Task: estimate the PBEsol result for Sr-substituted polar orthorhombic Hf0.5Zr0.5O2 with Sr on 6.25% of cation sites and 3.12% of the O sites vacant to compensate it (fully relaxed, one Hf15Zr15Sr2O62 special quasirandom structure (SQS), single-domain, x_1 along the long axis and x_3 along P, with P referenced to fluorite) (remark: not checked against measurements).
Answer: stress-form piezoelectric constant (e33) -1.36 C/m2, stress-form piezoelectric constant (e31) -1.15 C/m2, stress-form piezoelectric constant (e32) -1.73 C/m2, stress-form piezoelectric constant (e15) -0.27 C/m2 and stress-form piezoelectric constant (e24) 0.57 C/m2

Task: estimate the r²SCAN+rVV10 result for the reaction Si2H6(g) → Si2H5* + H* (dissociative adsorption; Si2H5 goes to the P atom and H to the Si atom) at the two atoms of one dimer (bare Si and bare P) on clean silicon (001) surface with a 2×1 reconstruction (A = 2.36 nm² per surface cell) (remark: not checked against measurements).
Answer: E_ads before reaction (negative = bound) -0.56 eV and overall reaction energy, from the separated reactants to the product -1.62 eV

Q: What does rev-vdW-DF2 give for CHCHCHCHCHCHCC adsorbed on Cu(111) (remark: this method missed its lab check)?
A: The ΔE_form (ref. CH4(g) and H2(g)) is 11.15 eV.

Q: What does r²SCAN+rVV10 give for the reaction Sc-O + H2O → Sc-OH + H-O of one molecule with one Sc-O bond in Sc2O3 in non-crystalline form (at one 2.31 Å bond picked as typical, with the attacked Sc bonded to 7 O, and the leaving O to 4 Sc at angles of 90°, 100° and 132° to the bond, with the molecule beside it, before it reacts) (remark: a learned potential made the glass; other bonds change too)?
A: The Sc–O distance (attacked atom to leaving atom) is 2.34 Å, the distance between the attacked Sc and the O of the molecule is 3.27 Å, the distance of the transferred hydrogen atom from the molecule's oxygen atom is 1.09 Å and the O(leaving)–H(transferred) distance is 3.28 Å.

Q: What does HSE06 give for zirconium atom replacing tungsten in a free-standing 2H-WSe2 monolayer (remark: such values missed their lab check)?
A: The (+1/0) defect level above the top of the valence band is -0.10 eV, the donor ionization energy (+1/0) is 2.18 eV, the (+1/0) charge transition level relative to the vacuum level is -5.58 eV, the acceptor ionization energy (0/-1) is 0.70 eV, the (0/-1) defect level below the bottom of the conduction band is 1.38 eV and the (0/-1) charge transition level relative to the vacuum level is -4.78 eV.

Q: What does HSE06 on r²SCAN geometries give for gallium-doped SiGe (F-43m) with a dopant concentration of 8.7×10²⁰ atoms/cm³ (3.7% of the germanium replaced) (ordered alloy, neutral dopants in a periodic supercell, undoped r2SCAN lattice parameters, without SOC) (remark: this method missed its lab check)?
A: The conductivity effective mass of the undoped host with the same number of holes in the rigid-band model is 0.329 m_e and the bare plasma frequency ω_p of the pristine host under rigid-band p-type doping to the same carrier density is 1.91 eV.

Q: What does r2SCAN give for an O atom (bonded to 3 Ga; 2.83 Å from the defect) at an O vacancy holding one H (charge +1; as H on metal; the missing O was bonded to 3 Ga; nearest metals Ga at 1.7 Å, Ga at 1.8 Å, Ga at 2.2 Å, Ga at 3.5 Å and Ga at 3.5 Å) in amorphous oxide of Ga and Zn in the atomic ratio 5:1 (remark: not checked against measurements; a learned potential made the glass; without the cell's charged background, about 0.2 eV higher per unit of positive charge; with the core hole its sign may differ)?
A: The O 1s binding energy shift without final-state effects, relative to the O average in the defect-free film is 0.87 eV and the O 1s binding energy shift without final-state effects, relative to the same atom in the absence of the defect is 0.45 eV.

Q: What does r²SCAN+rVV10 give for one Ga atom on free-standing graphene with a Stone-Wales defect (remark: not checked against measurements)?
A: The energy barrier for passing through the monolayer from the landing site is 5.05 eV.

Q: What does PBEsol Born charges give for the cell's unreacted Si-H bonds (7, held in place) around the step SiHCl3(g) → SiCl3* + H* (at two bonded surface atoms (bare Si and bare Si)) on otherwise H-terminated Si(110) (in-plane cell area of 1.3 nm²) (remark: not checked against measurements; rough, from few k-points)?
A: The total stretching-mode intensity I_IR before the reaction step (surface-normal field) is 50 km/mol.

Task: estimate the r²SCAN+rVV10 with spin–orbit coupling result for a single N-for-S substitution in a freestanding 2H-WS2 monolayer strained in plane to ε_xx = ε_yy = +4% (remark: such values missed their lab check).
Answer: (+1/0) defect level above the top of the valence band -0.16 eV, donor ionization energy (+1/0) 1.15 eV, (+1/0) charge transition level relative to the vacuum level -5.84 eV, acceptor ionization energy (0/-1) 0.66 eV, (0/-1) defect level below the bottom of the conduction band 0.32 eV and (0/-1) charge transition level relative to the vacuum level -5.01 eV

Q: What does optB88-vdW//rev-vdW-DF2 give for AlH2(N(CH3)2) adsorbed on Al/Rh-terminated RhAl(110) (remark: the same calculation in rev-vdW-DF2 missed its lab check)?
A: The adsorption energy, with more negative values meaning stronger binding is -3.02 eV and the formation energy taking Al(s), CH4(g), NH3(g) and H2(g) as the reference states is -0.87 eV.

Task: estimate the PBE0-D3(BJ)//ωB97X-D3(BJ) result for the PF + F⁻ channel of DEA to gaseous PF2 (remark: not checked against measurements).
Answer: thermochemical onset at 0 K 1.81 eV

Task: estimate the r2SCAN result for an O atom (bonded to 1 In, 1 Ga and 1 Zn; 3.46 Å from the defect) at an O vacancy holding one H (charge +1; as H on metal; the missing O was bonded to 2 In and 1 Zn; nearest metals Zn at 1.9 Å, In at 2.1 Å, In at 2.3 Å, Ga at 3.2 Å and Ga at 3.3 Å) in a-InGaZnO4 cooled at a rate of 270 × 10¹² K/s (remark: not checked against measurements; a learned potential made the glass; without the cell's charged background, about 0.2 eV higher per unit of positive charge; with the core hole its sign may differ).
Answer: O 1s binding energy shift without final-state effects, relative to the O average in the defect-free film 0.26 eV and O 1s binding energy shift without final-state effects, relative to the same atom in the absence of the defect 0.23 eV

Q: What does B3LYP-D4/C-PCM with no outer waters give for [Ru(CH3N5)2(OH)2(H2O)2]+ in water (octahedral, doublet, ligand bound by 2 ring N, protonated at ring N ×2; ligand, in any protonation state: 5-aminotetrazolate)?
A: The ruthenium–ring nitrogen bond length is 2.075 Å, the Ru–O(hydroxide) bond distance is 1.958 Å and the ruthenium–water bond length is 2.149 Å.

Task: estimate the harmonic transition-state theory on optB88-vdW//rev-vdW-DF2 result for the surface reaction CH3C(CH)C(CH2)(CH3)O(ads) + O(ads) → CH3C(C)C(CH2)(CH3)O(ads) + OH(ads) on Ru(0001) (remark: the same calculation in rev-vdW-DF2 missed its lab check on barriers).
Answer: log10 of the site-normalized forward rate constant in s⁻¹ at unit coverages, 200 °C -0.4, log10 of the site-normalized forward rate constant in s⁻¹ at unit coverages, 300 °C 2.0, log10 of the site-normalized forward rate constant in s⁻¹ at unit coverages, 400 °C 3.7 and log10 of the reverse rate coefficient in s⁻¹ per surface site at 300 °C, for unit coverages of the reacting species 3.1

Task: estimate the RPBE//rev-vdW-DF2 result for the H-elimination step cyclo[CH2CH2CH2CH2CH2]* → cyclo[CH2CH2CH2CH2CH]* + H* on an Mo(110) slab.
Answer: transition-state energy referenced to the vapor-phase reactant 1.24 eV

Q: What does optB88-vdW//rev-vdW-DF2 give for the surface reaction NH3(ads) + Cl(ads) → NH2(ads) + HCl(ads) on Rh(211) (remark: the same calculation in rev-vdW-DF2 missed its lab check; only an estimate, as no saddle converged; a reactant or product has no intact minimum)?
A: The E_a relative to separately adsorbed reactants is 1.84 eV.

Task: estimate the r2SCAN result for an interstitial O2 molecule in 1:3:2 amorphous In-Ga-Zn oxide (ratio In:Ga:Zn) (site: beside a void, form at q = 0: triplet O2, metal bonds: none on either O, E_C − E_F = 0 eV, reference: O2(g)) (remark: a learned potential made the glass; not checked against measurements, and a related check on crystals missed; without dispersion; one site in one model).
Answer: formation energy of the defect in the 0 charge state 0.59 eV, formation energy of the defect in the -1 charge state 0.18 eV and formation energy of the defect in the -2 charge state -0.78 eV

Q: What does HSE06 give for Li2RhAl (F-43m) (remark: not checked against measurements)?
A: The Fermi surface area (both spin channels included) is 32.2 Å⁻², the ⟨v_F⟩ is 10.1 ×10⁵ m/s and the DOS at E_F is 0.270 states/(eV atom).

Q: What does RPBE on rescaled r²SCAN geometries give for the N–vacancy complex in iridium (Fm-3m) (nitrogen uptake from gaseous N2 at a site bordered by 3 Ir, counting the cost of creating the vacancy) (remark: not checked against measurements)?
A: The E_sol (no ZPE) is 3.85 eV and the ZPE-corrected solution energy (ZPE from r2SCAN) is 3.87 eV.

Task: estimate the ωB97X-D3(BJ) result for gaseous Ni(PF3) (name: (trifluorophosphine)nickel).
Answer: zero-point energy 0.286 eV, harmonic wavenumber of the lowest-frequency vibration 183 1/cm and highest normal-mode frequency (harmonic) 899 1/cm

Q: What does r2SCAN give for a missing hafnium atom in hafnium silicate (I41/amd) (total magnetic moment 2 μB for q = +2 and 1 μB for q = +1, metastable configuration at q = +1) (remark: one charge would lose its carrier to a band)?
A: The total mass-weighted distortion ΔQ (+2/+1) is 2.32 amu^½ Å and the largest atomic displacement between the +2 and +1 charge states is 0.13 Å.

Q: What does PBEsol on r²SCAN geometries give for substitutional Mg on the Ti site in amorphous Ti42C17N41 (sample mean, one value per site) (remark: not checked against measurements; a learned potential made the glass; sites were chosen for an easy hop of the host's atom)?
A: The migration barrier into a neighboring Ti vacancy is 0.43 eV.

Task: estimate the HSE06 result for near-interfacial V_In defect containing 3 added H atoms, a-Al2O3 on a-In3GaZn2O8 (distance from interface 1 into the amorphous In3GaZn2O8: 2.3 Å) (remark: one site in one model; includes a wider rearrangement of the stack; not checked against measurements).
Answer: H binding energy, positive when bound, referenced to 3 separate H_i 5.3 Å into a-In3GaZn2O8, E_F at the VBM of a-In3GaZn2O8 -2.62 eV and interstitial-H binding energy (positive if bound) relative to 3 separate H_i 5.3 Å into amorphous In3GaZn2O8, Fermi energy at the a-In3GaZn2O8 CBM 1.48 eV

Task: estimate the ωB97M-V//ωB97X-D3(BJ) result for electron-impact ion-pair formation from gas-phase Ga(CF3)2 yielding Ga(CF3)⁺ and CF3⁻ (remark: not checked against measurements).
Answer: thermochemical onset at 0 K 7.82 eV

Task: estimate the HSE06 on r²SCAN geometries result for an O atom (bonded to 3 In and 1 Zn; 3.91 Å from the defect) at interstitial H (charge -1; as H on metal; nearest metals In at 1.8 Å, Ga at 2.2 Å, Ga at 2.7 Å, Zn at 3.1 Å and In at 3.1 Å) in amorphous In-Ga-Zn oxide (In:Ga:Zn = 1:2:1) (remark: such values missed their lab check; a learned potential made the glass; usually not the lowest form at this charge).
Answer: ¹⁷O quadrupolar coupling constant C_Q 2.38 MHz

Task: estimate the HSE06 result for wurtzite-structure AlN containing 4.17 at.% boron and 4.17 at.% lutetium relative to total cations (0 GPa, Al44B2Lu2N48 quasirandom supercell, single configuration) (remark: this method missed its lab check).
Answer: theoretical E_gap (counting any defect levels) 5.46 eV

Q: What does rev-vdW-DF2 give for CH3N(C)CH2CH2NCH2/NiAl(110) with mixed Al/Ni termination?
A: The net adsorbate charge (Bader partitioning of the electron density) is -1.69 e, the work function shift on adsorption at 1 adsorbate per 0.94 nm² is -1.30 eV and the highest harmonic vibrational frequency of the adsorbate is 3022 1/cm.

Task: estimate the rev-vdW-DF2 result for the (110) face of tungsten with one nitrogen atom incorporated substitutionally in its first atomic layer (off-site relaxation of N) (remark: metastable, as the impurity lies lower away from the site).
Answer: height h of N above the top atoms of the bare surface 0.20 Å, distance of N from the ideal lattice position 1.42 Å, N–W NN distance 2.04 Å, partial charge on N from Bader analysis -1.32 e and maximum host-atom displacement Δr_max 0.27 Å

Task: estimate the HSE06 result for a fluorine–hydrogen defect pair (F_{O}–H_{i}) in corundum (alumina) (charge -1, spin 1/2, about C1 symmetry, nucleus: O with 4 Al at 1.79 to 2.06 Å, 1.88 Å from the atom with the most spin) (remark: this charge is never the stable one).
Answer: a_iso(¹⁷O) -194 MHz, anisotropic ¹⁷O hyperfine coupling constant b (A∥ = a + 2b) -12.4 MHz, eQV_zz/h at the ¹⁷O nucleus 1.79 MHz, asymmetry parameter of the electric-field-gradient (EFG) tensor 0.04, atomic spin population (Voronoi partitioning) 0.099 electrons and site-projected net spin of s character (PAW sphere) 0.020 electrons

Q: What does rev-vdW-DF2//r²SCAN+rVV10 give for the reaction O-H* + HfCl4 → O-HfCl3* + HCl (first ligand exchange) on a-Ta2O5 (4.7 OH/nm²) (in-plane supercell area of 1.27 nm²) (remark: r2SCAN+rVV10 missed its lab check on barriers; one patch of a glass that a learned potential made)?
A: The energy barrier relative to the adsorbed reactants is 0.74 eV, the energy of the activated complex with the isolated reactants taken as zero is -1.21 eV and the reverse barrier height measured from the adsorbed product state is 0.39 eV.

Q: What does PBEsol give for P42/nmc-phase HfO2 with 12.5% Al and 6.25% Ce cation substitution, compensated by vacancies on 3.12% of the O sites (0 GPa, Hf26Al4Ce2O62 quasirandom supercell, single configuration) (remark: not checked against measurements; the tetragonal cell is distorted, and is tetragonal only on average)?
A: The average high-frequency dielectric constant ε_∞ is 5.05.